Computed values

With ωB97M-V//ωB97X-D3(BJ), we obtain for the gas-phase reaction between MoOCl₃ and CH₃OH yielding the addition product Mo(CH₃O)(OH)Cl₃ (remark: not checked against measurements) a ΔH‡(298 K) relative to separated reactants on the doublet surface of 67.4 kJ mol⁻¹. Calculations on the gas-phase reaction between Al(CH₃)₃ and CH₃ yielding Al(CH₂)(CH₃)₂ and CH₄ by abstraction with r2SCAN-D4//ωB97X-D3(BJ) (remark: the same calculation in ωB97M-V missed its lab check on activation energies) yield a ΔH‡(298 K) relative to separated reactants on the doublet surface of 30.3 kJ mol⁻¹. With PW6B95-D3(BJ)//ωB97X-D3(BJ), we obtain for the gas-phase reaction Ru(chd)(CO)2 + Si(OOH)(OSiH3)3 → RuH(OOSi(OSiH3)3)(chd)(CO)2 (second reactant: a molecular model of a hydroperoxide; surface modeled: silica; chd: 1,3-cyclohexadiene) (remark: not checked against measurements) an enthalpy of activation at 298 K (singlet pathway, from separated reactants) of 51.1 kJ mol⁻¹. Calculations on the formation of CH₃N(CH₃)SiH₂SiHF₂ from SiH₃N(CH₃)₂ and SiF₂ via gas-phase insertion with r2SCAN-D4//ωB97X-D3(BJ) (remark: the same calculation in ωB97M-V missed its lab check on activation energies) yield an enthalpy of activation at 298 K (singlet pathway, from separated reactants) of 34.8 kJ mol⁻¹. With CCSD(T)//ωB97X-D3(BJ), we obtain for the gas-phase reaction HCl + Si(NH2)(OSiH3)3 → NH3 + SiCl(OSiH3)3 (second reactant: a molecular model of an amino group on oxide; surface modeled: silicon oxynitride) (remark: not checked against measurements) an enthalpy of activation at 298 K (singlet pathway, from separated reactants) of 11.2 kJ mol⁻¹. Calculations on the gas-phase reaction Te(NiPr2)2 → Te(NHiPr)(NiPr2) + propene with ωB97M-V//PBE0-D3(BJ) (remark: not checked against measurements) yield a Δ‡H at 298 K (one step) of 267.3 kJ mol⁻¹, a one-step Gibbs energy of the transition state relative to the reactants at 298 K and 1 bar of 270 kJ mol⁻¹, a one-step Gibbs energy of the transition state relative to the reactants at 500 K and 1 bar of 270 kJ mol⁻¹ and a one-step Gibbs energy of the transition state relative to the reactants at 700 K and 1 bar of 270 kJ mol⁻¹. Calculations on the gas-phase reaction Al(CH3CH(CH2)CH3)2F → Al(CH3CH(CH2)CH3)(CH3)F + CH3CHCH2 with RPBE//PBE0-D3(BJ) (remark: the same calculation in ωB97M-V missed its lab check on main-group barriers) yield a one-step enthalpy of activation, 298 K of 133.6 kJ mol⁻¹. Calculations on the gas-phase reaction MoCl5 + cyclo[OSiH2OSiH2OSiH2OSiH2] → Mo(OSiH2OSiH2OSiH2OSiH2Cl)Cl4 (second reactant: a molecular model of a siloxane ring of four Si; surface modeled: silica) with ωB97M-V//ωB97X-D3(BJ) (remark: not checked against measurements) yield a ΔH‡(298 K) relative to separated reactants on the doublet surface of 38.3 kJ mol⁻¹. With ωB97M(2)//PBE0-D3(BJ), we obtain for the gas-phase reaction Al(CH3CH(CH2)CH3)2(Me-amd) → Al(CH3NC(CH2)NCH3)(CH3CH(CH2)CH3) + CH3CH(CH3)CH3 (Me-amd: N,N'-dimethylacetamidinate) (remark: the same calculation in ωB97M-V missed its lab check on main-group barriers) a one-step enthalpy of activation, 298 K of 250.8 kJ mol⁻¹. Calculations on the gas-phase reaction Ti(N(CH3)2)4 → Ti(CH3NCH2)(N(CH3)2)2 + HN(CH3)2 with optB88-vdW//PBE0-D3(BJ) (remark: the same calculation in ωB97M-V missed its lab check on main-group barriers; the saddle lies below the separated products) yield a one-step enthalpy of activation, 298 K of 138.6 kJ mol⁻¹. With ωB97M(2)//PBE0-D3(BJ), we obtain for the gas-phase reaction SiH3(StBu) → SiH2 + tBuSH (remark: not checked against measurements; the saddle lies below the separated products) a Δ‡H at 298 K (one step) of 260.8 kJ mol⁻¹. Calculations on the gas-phase reaction Al(iPr-amd)(CH3)2 → Al(CH3CH(CH3)NC(CH2)NCH(CH3)CH3)(CH3) + CH4 (iPr-amd: N,N'-diisopropylacetamidinate) with rev-vdW-DF2//PBE0-D3(BJ) (remark: the same calculation in ωB97M-V missed its lab check on main-group barriers) yield a one-step enthalpy of activation, 298 K of 227.2 kJ mol⁻¹. With ωB97M-V//ωB97X-D3(BJ), we obtain for the gas-phase oxidative addition Rh(acac) + CH4 → RhH(acac)(CH3) (acac: acetylacetonate) (remark: this method missed its lab check on activation energies; a ground state's spin is unsure) an enthalpy of activation at 298 K (singlet pathway, from separated reactants) of -10.9 kJ mol⁻¹. Calculations on the gas-phase reaction PH2(NMe2) → PH3 + MeN=CH2 with CCSD(T)//PBE0-D3(BJ) (remark: not checked against measurements) yield a Δ‡H at 298 K (one step) of 307.7 kJ mol⁻¹. Calculations on the gas-phase reaction Si(CH3)2(N(CH3)2)2 + Si(OH)(CH3)(OSiH3)2 → Si(CH3)(OSiH3)2(OSi(CH3)2(N(CH3)2)) + HN(CH3)2 (second reactant: a molecular model of a silanol beside a methyl; surface modeled: a low-k organosilicate) with ωB97M-V//ωB97X-D3(BJ) (remark: not checked against measurements; part of the path wasn't followed, so the barrier may be higher) yield an enthalpy of activation at 298 K (singlet pathway, from separated reactants) of 23.4 kJ mol⁻¹. With r2SCAN-D4//PBE0-D3(BJ), we obtain for the gas-phase reaction Al(CH3CH(CH2)CH3)Br2 → AlHBr2 + CH3C(CH2)CH3 (remark: the same calculation in ωB97M-V missed its lab check on main-group barriers; the saddle lies below the separated products) a one-step enthalpy of activation, 298 K of 97.5 kJ mol⁻¹. Calculations on the gas-phase reaction HCl + SiF(OSiH3)3 → HF + SiCl(OSiH3)3 (second reactant: a molecular model of a fluoride; surface modeled: silica) with PBE0-D3(BJ)//ωB97X-D3(BJ) (remark: not checked against measurements) yield an enthalpy of activation at 298 K (singlet pathway, from separated reactants) of 150.1 kJ mol⁻¹. With ωB97M-V//PBE0-D3(BJ), we obtain for the gas-phase reaction SbH3 + NH3 → SbH2(NH2) + H2 (remark: not checked against measurements; the barrier from the reactants' complex may be much higher) an apparent enthalpy barrier of the single step at 298 K, relative to infinitely separated reactants of 186.1 kJ mol⁻¹, a one-step Gibbs free energy barrier at 298 K and 1 bar relative to the separated reactants of 226 kJ mol⁻¹, a one-step Gibbs free energy barrier at 500 K and 1 bar relative to the separated reactants of 252 kJ mol⁻¹ and a one-step Gibbs free energy barrier at 700 K and 1 bar relative to the separated reactants of 278 kJ mol⁻¹. With PBE0-D3(BJ), we obtain for the gas-phase reaction SeH(OEt) → SeH(OH) + C2H4 (remark: not checked against measurements) a Δ‡H at 298 K (one step) of 234.7 kJ mol⁻¹ and an entropy of activation at 298 K and 1 bar (one step) of 3 J/(mol K). With PW6B95-D3(BJ)//ωB97X-D3(BJ), we obtain for the homogeneous gas reaction in which Ru(CO)₄ oxidatively adds CH₄ to afford RuH(CH₃)(CO)₄ (remark: the same calculation in ωB97M-V missed its lab check on activation energies) an enthalpy of activation at 298 K (singlet pathway, from separated reactants) of 72.5 kJ mol⁻¹. Calculations on the gas-phase protolysis Ir(acac)(cod) + HI → Ir(cod)I + Hacac (Hacac: acetylacetone (enol), acac: acetylacetonate, cod: 1,5-cyclooctadiene) with r2SCAN-D4//ωB97X-D3(BJ) (remark: the same calculation in ωB97M-V missed its lab check on activation energies; the saddle lies below the separated products) yield an enthalpy of activation at 298 K (singlet pathway, from separated reactants) of 16.0 kJ mol⁻¹. Calculations on the gas-phase reaction SiCl3(OMe) → SiHCl3 + HCHO with r2SCAN-D4//PBE0-D3(BJ) (remark: not checked against measurements) yield a Δ‡H at 298 K (one step) of 323.9 kJ mol⁻¹. With ωB97M-V//ωB97X-D3(BJ), we obtain for the formation of Ti(SiCl₃)Cl₃ from TiCl₄ and SiCl₂ via gas-phase insertion (remark: this method missed its lab check on activation energies; a lower saddle may exist) an enthalpy of activation at 298 K (singlet pathway, from separated reactants) of -9.1 kJ mol⁻¹. With PW6B95-D3(BJ)//ωB97X-D3(BJ), we obtain for the gas-phase silylation Nb((CH3)3CN)(N(CH3)2)3 + SiH4 → Nb((CH3)3CN)(N(CH3)2)2(SiH3) + HN(CH3)2 (remark: not checked against measurements) an enthalpy of activation at 298 K (singlet pathway, from separated reactants) of 114.2 kJ mol⁻¹. Calculations on the gas-phase reaction IrHF4 → IrF3 + HF with r2SCAN-D4//PBE0-D3(BJ) (remark: not checked against measurements; the saddle lies below the separated products; spin-orbit coupling is treated only roughly; a ground state's spin is unsure) yield a Δ‡H at 298 K (one step) of 66.7 kJ mol⁻¹. With r2SCAN-D4//ωB97X-D3(BJ), we obtain for the gas-phase reaction Hf(MeCp)2(CH3)2 + cyclo[OSiH2OSiH2] → Hf(OSiH2OSiH2CH3)(MeCp)2(CH3) (second reactant: a molecular model of a siloxane ring of two Si; surface modeled: silica) (remark: not checked against measurements) an enthalpy of activation at 298 K (singlet pathway, from separated reactants) of 9.6 kJ mol⁻¹. Calculations on the gas-phase reaction Si(nPr)(NMe2)3 → SiH(NMe2)3 + propene with PBE0-D3(BJ) (remark: not checked against measurements) yield a Δ‡H at 298 K (one step) of 330.5 kJ mol⁻¹ and an entropy of activation at 298 K and 1 bar (one step) of -21 J/(mol K). With PBE0-D3(BJ), we obtain for the gas-phase reaction AsH2(tBu) + NH3 → AsH2(NH2) + isobutane (remark: not checked against measurements; the barrier from the reactants' complex may be much higher) an apparent enthalpy barrier of the single step at 298 K, relative to infinitely separated reactants of 247.8 kJ mol⁻¹ and a ΔS_act at 298 K, 1 bar (one step, reactants at infinite separation) of -144 J/(mol K). With PW6B95-D3(BJ)//ωB97X-D3(BJ), we obtain for the gas-phase abstraction Ru(CH2CHCHCH2)(PhEt) + H → Ru(cyclo[C(CH2CH2)CHCHCHCHCH])(CH2CHCHCH2) + H2 (PhEt: ethylbenzene) (remark: the same calculation in ωB97M-V missed its lab check on activation energies) a ΔH‡(298 K) relative to separated reactants on the doublet surface of 29.0 kJ mol⁻¹. Calculations on the gas-phase reaction CoCp(CO) + Si(OH)2(OSiH3)2 → CoH(OSi(OH)(OSiH3)2)Cp(CO) (second reactant: a molecular model of a geminal silanol; surface modeled: silica) with ωB97M-V//ωB97X-D3(BJ) (remark: not checked against measurements) yield an enthalpy of activation at 298 K (triplet pathway, from separated reactants) of 112.8 kJ mol⁻¹. With PW6B95-D3(BJ)//ωB97X-D3(BJ), we obtain for the gas-phase reaction Hf(CH3)2Cp2 + SiH(NH2)3 → HfH(CH3)Cp2 + Si(CH3)(NH2)3 (second reactant: a molecular model of a hydride on nitride; surface modeled: silicon nitride) (remark: not checked against measurements) an enthalpy of activation at 298 K (singlet pathway, from separated reactants) of 61.2 kJ mol⁻¹. With PBE0-D3(BJ), we obtain for the gas-phase reaction Zn(iPr)2 + H2O → Zn(iPr)(OH) + C3H8 (remark: not checked against measurements; the barrier from the reactants' complex may be much higher) an apparent enthalpy barrier of the single step at 298 K, relative to infinitely separated reactants of 67.4 kJ mol⁻¹ and a ΔS_act at 298 K, 1 bar (one step, reactants at infinite separation) of -148 J/(mol K).